Computed values

The reaction BuSH → SBu* + H* (by S-H scission, opening one of the surface's Si-Si bonds; BuSH = butanethiol) on Si(100)(2×1) saturated with one OH/H pair per dimer (all OH on one side of the row) (surface cell area 1.18 nm², p = 10 Pa) was studied in transition-state theory on r2SCAN+rVV10 (remark: this method missed its lab check on sticking probabilities; with estimated vibrations), where its log10 of the attempt frequency for reaction from the adsorbed state in s⁻¹ at 250 °C equals 11.9 and its common logarithm of the forward reaction rate coefficient (per second, from the adsorbed state) at 250 °C equals -3.4.
dissociative electron capture by BaF to give Ba + F⁻ in the gas phase was studied in ωB97M-V//ωB97X-D3(BJ) (remark: not checked against measurements), where its E_th (thermochemical, 0 K) equals 2.53 eV.
Within optB88-vdW//r2SCAN+rVV10, the reaction Hf(NMe2)4 → Hf(NMe2)3* + NMe2* (Hf(NMe2)4 = tetrakis(dimethylamido)hafnium) at a full inhibitor layer of methanethiol (bound by MeSH → CH3S* + ½ H2; 6.1 per nm²) on Cu(111) (clean surface) (1.48 nm² periodic slab model) (remark: not checked against measurements; a surface atom is drawn up, over an unknown barrier; an unconfirmed saddle) is found to have a ΔE_TS (vs. separated reactants) of 1.13 eV and a barrier height measured from the adsorbed state of 2.01 eV.
V(Ga)-Sn(Ga) in β-Ga₂O₃ (in the lowest-energy configuration along its migration path) was studied in GGA-PBEsol (remark: depends on the cell's size; not checked against measurements), where its lowest eigenvalue of the elastic dipole tensor in charge state -2, with the Fermi level at the VBM (positive for lattice expansion) equals -0.7 eV, its second-largest principal value of the elastic dipole tensor P_ij at q = -2 with the Fermi level at the valence band edge (positive sign for expansion) equals 7.8 eV and its maximum principal elastic dipole, charge -2, E_F − E_VBM = 0 (positive for expansion) equals 16.7 eV.
The band of the Si-O stretch of OH bonded to Si (mixed with the motion of the slab's own bonds; one mode per cell) at the reacting site before the step O-SiH3* + H2O → O-SiH2(OH)* + H2 (earlier: SiH3(NiPr2) binds at O-H and loses NiPr2 as HNiPr2) on low-cristobalite SiO₂(101) (single-silanol coverage: 4.9 nm⁻²) (slab model with a cell area of 1.6 nm²) was studied in r2SCAN+rVV10 (remark: such values missed their lab check in r2SCAN+rVV10), where its harmonic frequency ω equals 948 cm-1 and its harmonic frequency with H replaced by D equals 926 cm-1.
The reaction MoO2Cl2 → MoO2Cl* + Cl* at a full inhibitor layer of thiophene (bound by thiophene → C4H3S* + ½ H2; 3.9 per nm²), less one molecule per cell, on clean (100) surface of TiN (1.78 nm² periodic slab model) was studied in r2SCAN+rVV10 (remark: the inhibitors move aside, over an unknown barrier), where its atoms-in-molecules (AIM) charge of the reacting Mo atom at the transition state equals 1.90 e and its atoms-in-molecules (AIM) charge of the reacting Cl atom at the transition state equals -0.63 e.
the N–Pb pair (neutral atoms, isolated) (lowest state found, referenced to the free atoms) was studied in scalar-relativistic PBE0 (remark: not checked against measurements), where its E_int at R = 0.2 Å equals 9043.1 eV, its E_int at R = 0.25 Å equals 5633.2 eV, its E_int at R = 0.3 Å equals 3668.4 eV, its E_int at R = 0.35 Å equals 2477.6 eV, its E_int at R = 0.4 Å equals 1738.5 eV and its E_int at R = 0.45 Å equals 1256.4 eV.
Within r2SCAN+rVV10, Nb single atom on freestanding graphene with a one-hexagon pore whose 6 edge atoms are singly passivated by F (adatom at its binding site) is found to have a Bader charge on the Nb atom of 1.04 e, a Hirshfeld-partitioned spin magnetization on Nb of 2.52 Bohr magnetons, a total spin magnetic moment of 3 Bohr magnetons, a closest Nb–C distance of 2.04 Å and a closest Nb–F distance of 2.29 Å.
the gas-phase dissociative electron attachment e⁻ + SiMe3(dmae) → SiMe3 + dmae⁻ (dmae: 2-dimethylaminoethoxo) was studied in PBE0-D3(BJ)//ωB97X-D3(BJ) (remark: not checked against measurements), where its E_th (thermochemical, 0 K) equals 3.10 eV.
Within r²SCAN, an O atom (bonded to 4 In; 3.90 Å from the defect) at an O vacancy holding one H (charge -1; as H on metal; the missing O was bonded to 3 In and 1 Zn; nearest metals In at 1.7 Å, In at 2.0 Å, In at 2.3 Å, In at 3.5 Å and In at 3.9 Å) in non-crystalline In–Ga–Zn oxide with [In]:[Ga]:[Zn] = 10:1:1 (remark: not checked against measurements; a learned potential made the glass; it may ionize in a larger cell; metals trap two of the electrons, and in HSE06 such forms are almost never as stable as charge +1; without the cell's charged background, about 0.2 eV higher per unit of positive charge; with the core hole its sign may differ) is found to have a ΔE_B(O 1s, initial state) with respect to the pristine-film O average of -0.04 eV and an initial-state contribution to the O 1s binding energy shift, referenced to the same atom with no defect present of 0.01 eV.
Within harmonic transition-state theory on optB88-vdW//rev-vdW-DF2, AlF₂I(a) → AlFI(a) + F(a) on the Al-terminated (110) face of Al₃Ta (remark: the same calculation in rev-vdW-DF2 missed its lab check on barriers) is found to have a base-10 logarithm of the forward reaction rate constant in s⁻¹ at 200 °C of 5.1, a base-10 logarithm of the forward reaction rate constant in s⁻¹ at 300 °C of 6.5, a base-10 logarithm of the forward reaction rate constant in s⁻¹ at 400 °C of 7.5, a log10 of the reverse rate coefficient in s⁻¹ per surface site at 300 °C, for unit coverages of the reacting species of 12.9 and a log10 of the reactive uptake coefficient per gas-surface collision at T = 300 °C of 0.0.
Within ωB97M-V//ωB97X-D3(BJ), the gas-phase dissociation Ni(CO)3(CNMe) → Ni(CO)3 + CNMe (CNMe: methyl isocyanide) (remark: not checked against measurements) is found to have a BDE at 0 K of 1.10 eV.